DFT results

| Compound | Symmetry | System | Method | Result | measured |
|---|---|---|---|---|---|
| Cs2NiO3 | Cmcm, #63 | - | r2SCAN+U | volume 22.2 Å³ per atom | - |
| ordered Ba0.5Sr0.5F2 | P4/mmm, #123 | - | DFT (PBEsol) | direction-averaged CLTE (PBEsol, full QHA, T = 300 K) 23.5 10⁻⁶/K; absolute ratio of negative- to positive-Grüneisen mode contributions to thermal expansion at 300 K (PBEsol) 0.00 % | - |
| Ag3Au3Ta2Te8 | R3m | temperature: 300, bands: hse06, carriers: holes, doping: 19 | perturbation theory (r2SCAN) | AMSET input high-frequency relative permittivity 8.0 | - |
| In3AsSe | R3m, #160 | - | DFT (r2SCAN) | calculated energy gap 0.00 eV | - |
| Bi5Pd2Ge3Sb5O30 | C2, #5 | - | hybrid DFT (HSE06) | calculated energy gap 2.68 eV | - |
| Fe2Cr3O12 | P21/c | - | r2SCAN+U | calculated energy gap 2.28 eV | - |
| vanadyl sulfate | P4, #75 | - | r2SCAN+U | ΔH_f -1.91 eV atom⁻¹ | VO(SO4) (phase not stated): formation enthalpy -1309 kJ/mol (298 K) |
| double perovskite LiSm2IrO6 | - | - | DFT (r2SCAN) | density 8.43 g cm⁻³; decomposition energy ΔE_d (compound minus competing phases) -19 meV atom⁻¹ | - |
| BaC6F | P6_3/mmc, #194 | - | DFT (r2SCAN) | ΔH_f -0.84 eV atom⁻¹ | - |
| TaNiGa | F-43m, #216 | - | DFT (r2SCAN) | calculated E_g^dir 0.54 eV | - |
| SnTe2 | P-3m1 | - | vdW-DF3-opt2 | density 6.65 g cm⁻³; decomposition energy ΔE_d (compound minus competing phases) 68 meV atom⁻¹; electronic density of states at the Fermi level N(E_F) 0.55 per eV per atom | - |
| Hf2SnO6 | Pbcn, #60 | - | DFT (r2SCAN) | bulk modulus K 195 GPa | - |